Formula  Symmetry  Case  Method  Result  observed
MgRh₃H₄  Pm3̄m  -  r2SCAN+rVV10  density 8.69 g/cm3; energy above the lowest-energy combination of other phases 18 meV atom⁻¹; energy of cohesion 3.78 eV atom⁻¹; Fermi-level density of states 0.41 per eV per atom  -
α-quartz silica  -  -  DFT-r2SCAN  density 2.63 g/cm3; energy of cohesion 6.47 eV atom⁻¹  density = 2.65 g/cm³ (β-quartz (low-temperature, trigonal), 298 K), cohesive energy = 1851 kJ/mol (quartz, 0 K)
CaMgS₂  R3̄m  -  DFT-r2SCAN  density 2.64 g/cm3; energy above the lowest-energy combination of other phases 29 meV atom⁻¹; energy of cohesion 4.46 eV atom⁻¹  -
V₂MoO₈  Pmmn  -  r2SCAN+rVV10  density 3.81 g/cm3; energy above the lowest-energy combination of other phases 30 meV atom⁻¹; energy of cohesion 5.84 eV atom⁻¹  -
Ra₂Pt  Fm3̄m  -  r2SCAN+rVV10  density 8.93 g/cm3; energy above the lowest-energy combination of other phases 59 meV atom⁻¹; energy of cohesion 3.69 eV atom⁻¹; Fermi-level density of states 0.49 per eV per atom  -
Cs₃(HF₂)₂I  Amm2  spin-restricted  r2SCAN+rVV10  density 4.29 g/cm3; energy of cohesion 3.50 eV atom⁻¹  -
LuIn₃  Pm3̄m  -  DFT-PBE  density 8.79 g/cm3; energy above the lowest-energy combination of other phases -45 meV atom⁻¹; energy of cohesion 3.10 eV atom⁻¹; Fermi-level density of states 0.52 per eV per atom  -
monoclinic thorium dicarbide  -  -  DFT-r2SCAN  density 9.05 g/cm3; energy above the lowest-energy combination of other phases -77 meV atom⁻¹; energy of cohesion 7.45 eV atom⁻¹; Fermi-level density of states 0.34 per eV per atom  density = 9 g/cm³ (monoclinic, 298 K), cohesive energy = 7.35 eV per atom (monoclinic, atomization energy from thermochemical data at 298 K)
CsTlO  C2/m  -  r2SCAN+rVV10  density 7.13 g/cm3; energy of cohesion 3.13 eV atom⁻¹  -
KLaBe₄N₄  P4/mcc  -  DFT-r2SCAN  density 3.77 g/cm3; energy above the lowest-energy combination of other phases 54 meV atom⁻¹; energy of cohesion 5.03 eV atom⁻¹  -
SmRh6Ge4  P-6m2  -  DFT-r2SCAN  density 10.32 g/cm3; energy above the lowest-energy combination of other phases -38 meV atom⁻¹; Fermi-level density of states 0.35 per eV per atom  -
Ag₉GaTe₂S₄  P2₁3  -  r2SCAN+rVV10  density 7.06 g/cm3; energy above the lowest-energy combination of other phases -8 meV atom⁻¹; energy of cohesion 3.29 eV atom⁻¹  -
ScWN₃  R3̄  -  DFT-r2SCAN  density 7.72 g/cm3; energy above the lowest-energy combination of other phases 60 meV atom⁻¹; energy of cohesion 6.36 eV atom⁻¹  -
La₂NiSb  Pnma  -  DFT-r2SCAN  density 6.77 g/cm3  -
NbNiGe  Pnma  -  DFT-r2SCAN  density 8.78 g/cm3; energy above the lowest-energy combination of other phases -99 meV atom⁻¹; energy of cohesion 5.52 eV atom⁻¹; Fermi-level density of states 0.55 per eV per atom  -
KPd₃Si  Pm3̄m  -  r2SCAN+rVV10  density 6.51 g/cm3; energy above the lowest-energy combination of other phases 362 meV atom⁻¹; energy of cohesion 3.94 eV atom⁻¹; Fermi-level density of states 0.88 per eV per atom  -